* W2AuSe4 (tungsten gold selenide) (#227): N12 density of states within about 0.4 eV of the Fermi level 1.040 states/eV per atom
* InCuO (indium copper oxide) (#166): LDA (VWN) (remark: doubtful: the average over energy may be far from the value at the Fermi level itself, and can even change the other way) density of states within about 0.4 eV of the Fermi level 0.247 states/eV per atom
* Ni10AlGaAs2 (nickel aluminum gallium arsenide) (#139): SCAN (remark: doubtful: the average over energy may be far from the value at the Fermi level itself, and can even change the other way) density of states within about 0.4 eV of the Fermi level 0.401 states/eV per atom
* C18H10Cl2P2O4 (#14): r2SCAN+rVV10 density of states within about 0.4 eV of the Fermi level 0.073 states/eV per atom
* Y2Co6Al3B (yttrium cobalt aluminum boride) (#187), -3% [0001] uniaxial strain: DFT (r2SCAN) density of states within about 0.4 eV of the Fermi level 0.679 states/eV per atom, largest spin moment on one atom 0.785 μB
* Nb3Cr3C2N4 (#156): TPSS density of states within about 0.4 eV of the Fermi level 0.500 states/eV per atom, spin polarisation near the Fermi level 31.76 %, largest spin moment on one atom 2.706 μB
* intermetallic Fe6CoNi5 (#10), P = 9 GPa: DFT (PBEsol) density of states within about 0.4 eV of the Fermi level 0.998 states/eV per atom, spin polarisation near the Fermi level -7.86 %, largest spin moment on one atom 2.438 μB
* Au9In3Bi2Sb (gold indium bismuth antimonide) (#146), P = 8 GPa: DFT (r2SCAN) density of states within about 0.4 eV of the Fermi level 0.313 states/eV per atom
* intermetallic Ti2NbCu12 (#87): hybrid DFT (HSE06) density of states within about 0.4 eV of the Fermi level 0.461 states/eV per atom
* intermetallic Pu3Sn (#99), +1% isotropic strain within the (100) plane: DFT (r2SCAN) density of states within about 0.4 eV of the Fermi level 1.798 states/eV per atom, largest spin moment on one atom 5.447 μB, energy relative to the unstrained cell 0.169 meV/atom, mean in-plane stress, positive in tension 0.641 GPa
* Sn4Si7C (#6): DFT (PBEsol) density of states within about 0.4 eV of the Fermi level 0.162 states/eV per atom
* Np2S5 (neptunium sulfide) (#137): hybrid DFT (HSE06) density of states within about 0.4 eV of the Fermi level 0.268 states/eV per atom, spin polarisation near the Fermi level 65.69 %
* PbHf5C3Ge3 (#156): DFT (PBEsol) density of states within about 0.4 eV of the Fermi level 0.516 states/eV per atom
* V4ZrS10 (vanadium zirconium sulfide) (#164), -3% isotropic strain within the (0001) plane: rev-vdW-DF2 density of states within about 0.4 eV of the Fermi level 0.586 states/eV per atom, largest spin moment on one atom 0.020 μB, energy relative to the unstrained cell 15.06 meV/atom, mean in-plane stress, positive in tension -4.450 GPa
* intermetallic Sc2HfZr3Al6 (#44), 67% unlike-species pairs, Imm2 ordering: DFT (r2SCAN) density of states within about 0.4 eV of the Fermi level 0.693 states/eV per atom, energy relative to the Imm2 order with 33% unlike pairs -6.920 meV/atom
* Co6PtGe4 (cobalt platinum germanide) (#156), +3% (0001) biaxial strain, out-of-plane dimension fixed: DFT (PBEsol) density of states within about 0.4 eV of the Fermi level 1.134 states/eV per atom, spin polarisation near the Fermi level -41.38 %, largest spin moment on one atom 1.506 μB, energy relative to the unstrained cell 30.51 meV/atom, mean in-plane stress, positive in tension 11.93 GPa